Calculated properties

Compound  Space group  System  Method  Remark  Result
dissociation of adsorbed CH3NH2 into CH2NH2* and H* on Si-terminated CoSi2(111)  -  -  RPBE//rev-vdW-DF2  not checked against measurements  reaction energy E_rxn, non-interacting separate adsorbates 0.73 eV
surface reaction SiCl2F(ads) → SiClF(ads) + Cl(ads) on C49-TiSi2(021) with Si termination (lattice parameters a < c < b)  -  -  RPBE//rev-vdW-DF2  not checked against measurements  reaction energy E_rxn, non-interacting separate adsorbates -0.40 eV
anatase TiO2 with 1 Al for Ti and 1 Cl for O in 16 formula units  -  lowest arrangement found, stress-free, space group P1  r²SCAN+rVV10  not checked against measurements  smallest of the lattice parameters a, b and c 3.757 Å; middle lattice parameter 3.826 Å; length of the longest unit-cell vector 9.517 Å; Vf.u. 34.20 Å3; largest displacement magnitude u_max from ideal positions 0.69 Å
gaseous Ti(SiH3)(OMe)3  -  -  PBE0-D3(BJ)  -  Ti-L bond length (L bound through Si) 2.580 Å; Ti-L bond length (L bound through O) 1.765 Å; IAO partial charge of the central Ti atom 1.29 e; central-atom Ti charge from Bader charge analysis 2.06 e
low quartz (SiO2)  -  substitutional nitrogen on the oxygen site (NO), C1 geometry, q = -1  RPBE at r²SCAN's lattice  -  mean N–Si distance (defect N to 2 Si neighbours) 1.627 Å
dissociation of adsorbed AlH2(N(CH3)3) into adsorbed AlH2 and adsorbed N(CH3)3 on Al-terminated Al3Ti(110)  -  -  r²SCAN+rVV10//rev-vdW-DF2  this method puts whole depositions too far uphill  reaction energy E_rxn, non-interacting separate adsorbates 0.18 eV
gas-phase ion-pair formation e⁻ + GaMe(SiMe3) → Ga(SiMe3)⁺ + CH3⁻ + e⁻  -  -  B2GP-PLYP-D3(BJ)//ωB97X-D3(BJ)  not checked against measurements  0 K thermochemical limit for the reaction 8.25 eV
aqueous cleavage of the Zn-O bond of Zn(OH)(H2O)2-OZn(OH)(H2O)2 (a cluster model of an oxide of In, Ga, Zn or Sn, such as IGZO or ITO) by water (helped by NH3)  -  hydrolysis in 1 M etchant with 3 extra explicit solvent waters  LC-ωPBE-D3(BJ)/SMD//B3LYP-D4  this method missed its lab check; the change with temperature is unreliable; the metal has fewer neighbors than in many solids, so may react far more easily than its film; the metal may hold too few waters; ωB97M-V's barriers on metals are below measured ones; forms with a further bridge, which can be much lower, were left out  log₁₀(k_TST/s⁻¹) per bond (80 °C, [etchant] = 1 M) 2.5
monoclinic HfO2  P21/c, monoclinic  silicon–oxygen defect pair (Si_{Hf}–O_{i}), charge -2, at a 3-fold site of O, C1 symmetry, local vibrational mode: the highest of 3, mainly a stretch of O-Si  r2SCAN meta-GGA  its lab check passed, but had no case like this  ²⁸Si→³⁰Si isotope shift of the harmonic frequency for the defect's Si atom -4.7 cm-1; Δω_harm (¹⁶O → ¹⁸O at an O site 1.64 Å from the defect Si) -33.6 cm-1
MoSi2 (C11b), (112)[1-10] symmetric tilt GB, W on Mo site  -  solute coverage of one atom per 0.82 nm²  r2SCAN meta-GGA  not checked against measurements  solute segregation energy to the energetically preferred site from a substitutional site in bulk MoSi2 (negative if bound) -0.02 eV
Mo(110), with half a layer of O in threefold hollows (2×1)  -  C atom (bonded to 2 H and 2 C; one of 2 alike) of intact adsorbed BuOH, coverage 0.89 per nm²  r²SCAN on r²SCAN+rVV10 geometries  the hole is probably overscreened in this small cell  Bader charge on core-ionised C, counting the hole's positive charge -1.08 e; number of electrons gained by the adsorbate on core-hole formation from Bader analysis, which overestimates the charge transfer 0.20
Si(100)-(2×1), with one H on each dimer atom  -  reaction SiH3(NSi2H6) → SiH3* + NSi2H6* (opening one of the surface's Si-Si bonds), 1.18 nm² cell  HSE06-D3(BJ)//r²SCAN+rVV10  not checked against measurements  final-state energy with products adsorbed, relative to reactants at infinite separation -0.38 eV
MoF6 + BCl3 → MoClF5 + BCl2F TS (ligand exchange, gas phase)  -  step 2 of 2 on the singlet surface  ωB97X-D3(BJ)  -  B–F distance (bond formed in the reaction) 1.42 Å; Mayer bond order (MBO) of the B–F bond created during the reaction 0.85
amorphous InGaZnO4 of low density (5.53 g/cm³)  -  In atom (bonded to 4 O and 1 H; to 5 O without the defect; 1.91 Å from the defect) at an O vacancy holding two H (charge +2; as one H on metal and a hydroxyl; the missing O was bonded to 1 In, 1 Ga and 1 Zn; nearest metals Zn at 1.9 Å, In at 2.1 Å, Ga at 2.7 Å, Zn at 3.4 Å and Zn at 3.4 Å)  r2SCAN meta-GGA  such values missed their lab check, which had only other elements; a learned potential made the glass  ¹¹⁵In quadrupolar coupling constant C_Q 259 MHz; EFG asymmetry parameter η 0.54
β-Si3N4(0001) with 6.0 OH and 6.0 NH per nm²  -  MoOF4 adsorbed, 1.50 nm² cell, gas at 10 Pa  transition-state theory on optB88-vdW//r²SCAN+rVV10  not checked against measurements; includes a surface proton's move; the slab has a lower form  log10 of the equilibrium fractional coverage by the intact molecule at 250 °C, ignoring reactions -2.7
formation of neutral [Mo(OH)4(H2O)2] and H⁺ from the [Mo(OH)3(H2O)3]⁺ cation in water  -  -  ωB97M-V/SMD//B3LYP-D4 with 12 explicit outer waters  this method missed its lab check; the method's mean absolute error on like measurements is 1.6 log units  acid ionization constant (pK_a) at 25 °C 5.6; ΔG°_rxn(25 °C) 31.9 kJ/mol
Σ37 (743)[-111] symmetric tilt grain boundary in fcc Al  -  -  RPBE  not checked against measurements  separation energy 1.28 J m⁻²
gaseous TiCl3I  -  -  PBE0-D3(BJ)  -  magnitude of the dipole moment 0.46 D; energy of the highest occupied molecular orbital -8.39 eV; calculated HOMO–LUMO gap 4.71 eV; E_ZPE 13.6 kJ/mol; S°_298 380 J/(mol K); harmonic ν̃ of the most intense IR band 506 cm-1
bulk InAs (F-43m) in which 3.7% of the arsenic sites are occupied by tellurium (impurity density 6.6×10²⁰ cm⁻³)  -  periodic doping, neutral charge state, lattice vectors held at pristine r2SCAN+rVV10 values, SOC off  HSE06 on r²SCAN geometries  not checked against measurements  band velocity at the Fermi surface normalized to the undoped band's (corrected for the dopant array's band folding) 1; fraction of spectral weight remaining in the unfolded band at the Fermi surface (FS) 99 %; Te character of the band at the Fermi surface 1.8 %; percentage contribution of the replaced atom to the undoped band at the Fermi level 1.5 %
the second intermediate in the aqueous cleavage of the Si-O bond of SiF3-OSi(NH2)3 (a cluster model of silicon oxynitride) by water (helped by H3PO4)  -  3 further explicit waters, etchant at 1 mol/L, associative path; at this point: adduct  ωB97M-V/SMD//B3LYP-D4  -  Si–O(leaving group) Wiberg bond index 0.53; intrinsic atomic orbital (IAO) charge on the Si center 1.96 e; IAO atomic charge on the departing O atom -1.00 e
beta-Ga2O3  C2/m  Ni on Ga's site, charge -1, spin 1, on the Ga site with 6 O at a mean 2.00 Å, about Cs symmetry, nucleus: O with 3 Ga at 1.84 to 2.03 Å and 1 Ni at 2.13 Å, 2.13 Å from the atom with the most spin, mean of 2 alike  r²SCAN on HSE06 geometries  -  eQV_zz/h at the ¹⁷O nucleus -2.92 MHz; integrated spin magnetization in the atom's Voronoi volume 0.043 electrons
gaseous Hf(MeCp)2Me(OMe)  -  name: methoxo(methyl)bis(methylcyclopentadienyl)hafnium  binary-encounter-Bethe (BEB) theory on Hartree-Fock orbitals with an ωB97M-V threshold  not checked against measurements; Hartree-Fock's electronic state may differ from DFT's  maximum of the total ionization cross section σ_ion(E) for electron collisions 37.8 Å²; electron energy E_max at peak ionization cross section 75 eV
the gas-phase dissociative electron attachment e⁻ + CHFBr → CHBr + F⁻  -  -  ωB97M-V//ωB97X-D3(BJ)  not checked against measurements; a ground state's spin is unsure  0 K thermochemical limit for the reaction 1.48 eV
vacuum-separated ZrO2 (001) slab containing 6 cation planes and constructed from the tetragonal structure (space group P42/nmc)  -  indices for (a, b, c) = (3.6, 3.6, 5.2) Å, 2 HF(ads) per 26 Å² on each side  r²SCAN+rVV10  the same calculation in HSE06 missed its lab check; it may have no barrier to the lower form; sensitive to the arrangement of H; only metastable; the k-mesh can miss a band edge  mean bulk-based ionization potential (IP) of the top and bottom surfaces 8.07 eV